1T-TiTe2 (space group P-3m1, trigonal), Sn_Te, 1 out of 18 | r2SCAN+D3(BJ) | unit cell dimension a: 3.771 Å | cell length c: 6.485 Å | average distance from the dopant site to its 3 nearest neighbors: 2.922 Å | lattice volume change on a per-atom basis: -1.452 %
ZrIr5P (space group P4/mmm, tetragonal), V_P[0], 28-site supercell, all Δμ = 0 relative to the elemental phases | PET-MAD-S 1.6 (machine-learned potential) | defect formation energy: 4.5 eV
ZrO2 (space group Pca2_1, orthorhombic), In_Zr, 1 out of 8 | r2SCAN | unit cell dimension a: 5.272 Å | unit-cell parameter b: 5.109 Å | cell length c: 5.139 Å | average distance from the dopant site to its 7 nearest neighbors: 2.238 Å | lattice volume change on a per-atom basis: 1.131 %
CsMgBi (space group P4/nmm) | PET-MAD-S 1.6 (machine-learned potential) | volume: 38 Å3/atom